Computed values

Crystal & Space group & Case & Theory & Remark & Substitution energy E$_{sub}$ [eV] \\
\hline
Ba$_{2}$SrSeO$_{6}$ & No. 225 & As dopant on an O site, 1 in 24 & r²SCAN+D3(BJ) & doubtful: it includes the strain energy of another functional's geometry & 7.31 \\
Mn$_{3}$Si$_{4}$ & No. 139 & Ge dopant on a Si site (next to 8 Mn and 6 Si), 1 in 20 & PBEsol & - & 1.00 \\
MgBi$_{2}$F$_{12}$ & No. 2 & Cl dopant on a F site (site 4 of 6), 1 in 24 & SevenNet-0+D3(BJ) (machine-learned potential) & - & 1.83 \\
L12 NbRu3 & Pm-3m & Ta substituting for Nb, 1 in 8 & HSE06 & - & -0.24 \\
Ga$_{4}$AlP$_{3}$Sb$_{2}$ & No. 8 & Pb dopant on a Ga site (site 2 of 4), 1 in 12 & r2SCAN & - & 1.90 \\
GeI2 & P63mc & Ga substituting for Ge, 1 in 8 & rVV10 & - & 0.20 \\
Co$_{2}$AsO$_{4}$Cl & No. 11 & Ge dopant on an As site, 1 in 4 & r²SCAN+rVV10 & - & -0.33 \\
WC-type niobium nitride & - & As dopant on a Nb site, 1 in 18 & r²SCAN+SOC & - & 5.40 \\
Y$_{3}$Cu$_{4}$Si$_{4}$ & No. 12 & Li dopant on a Cu site, 1 in 12 & HSE06 & - & 0.12 \\
TiNb$_{3}$C$_{2}$N$_{2}$ & No. 139 & Hf dopant on a Nb site (next to 2 C and 4 N), 1 in 12 & PBEsol & - & -1.26 \\
Nb$_{4}$Mo$_{3}$Cr & No. 123 & Zr dopant on a Nb site (8-fold site), 1 in 16 & SevenNet-0 (machine-learned potential) & - & 0.32 \\
rhombohedral barium cyanamide & - & Pb dopant on a Ba site, 1 in 12 & BEEF-vdW & doubtful: it includes the strain energy of another functional's geometry & 3.87 \\
Rb$_{2}$VCl$_{4}$Br$_{2}$ & No. 139 & Sr dopant on a Rb site, 1 in 8 & PBEsol & - & -2.40 \\
LiNbO2 & P63/mmc & As substituting for O, 1 in 16 & HSE06 & doubtful: it includes the strain energy of another functional's geometry & 7.19 \\
D022 titanium trialuminide & No. 139 & vanadium dopant on an Al site (site 2 of 2), 1 in 27 & optPBE-vdW & doubtful: it includes the strain energy of another functional's geometry & 1.18 \\
Ta$_{3}$Nb$_{3}$W$_{2}$C$_{4}$ & No. 156 & Pb dopant on a Ta site (site 2 of 3), 1 in 12 & MACE-MPA-0 (machine-learned potential) & - & 3.30 \\
WAl$_{12}$ & No. 204 & Si dopant on an Al site, 1 in 24 & r²SCAN+SOC & doubtful & 0.25 \\
Sn3Si4Ge7 & R3 & Sb substituting for Ge (site 2 of 3), 1 in 14 & rev-vdW-DF2 & doubtful: the k-mesh, or the interpolation on it, may be too coarse & 0.47 \\
Mg$_{7}$Y$_{3}$Ru & No. 194 & Ta dopant on an Y site, 1 in 12 & r2SCAN & - & 1.96 \\
HgZn$_{3}$SeTe$_{3}$ & No. 156 & Sb dopant on a Te site (next to 1 Hg and 3 Zn), 1 in 12 & r2SCAN & - & 1.17 \\
LuCuIn & No. 157 & Zr dopant on a Lu site, 1 in 9 & r²SCAN+rVV10 & doubtful: it includes the strain energy of another functional's geometry & 0.49 \\
V2GaC & P63/mmc & Mg substituting for V, 1 in 16 & PET-OMAD-S (machine-learned potential) & - & 1.83 \\
WFeCo$_{2}$ & No. 123 & Mn dopant on a Fe site, 1 in 8 & r²SCAN+rVV10 & doubtful: the cells may be in different spin or electronic states, so their differences needn't come from the stated change & -2.22 \\
ruthenium dioxide (RuO$_{2}$) & No. 205 & Si dopant on a Ru site, 1 in 8 & PET-OMat-S (machine-learned potential) & - & -3.02 \\
Sr3Nb2O7 & I4/mmm & Ta substituting for Nb, 1 in 4 & HSE06 & - & -0.24 \\
MgHg$_{2}$Zn$_{2}$Te$_{5}$ & No. 160 & Ga dopant on a Hg site (site 1 of 2), 1 in 8 & PET-OMat-S (machine-learned potential) & - & -0.18 \\
ScZrRuCo & F-43m & Ni substituting for Co, 1 in 8 & HSE06 & doubtful: it includes the strain energy of another functional's geometry & -5.14 \\
Ca$_{2}$BiSbO$_{6}$ & No. 146 & Pb dopant on a Bi site, 1 in 4 & PBEsol & - & 1.00 \\
orthorhombic MnAl$_{6}$ & - & Ag dopant on a Mn site, 1 in 6 & TPSS & doubtful: it includes the strain energy of another functional's geometry & 1.98 \\
Fe2CoGaC & P2/m & B substituting for C, 1 in 6 & HSE06 & - & -0.18 \\
post-perovskite magnesium metagermanate & No. 63 & Co dopant on a Ge site, 1 in 6 & PBEsol & - & 2.45 \\
ZrNi$_{2}$Si$_{2}$ & No. 139 & Pd dopant on a Ni site, 1 in 10 & r2SCAN & - & 0.27 \\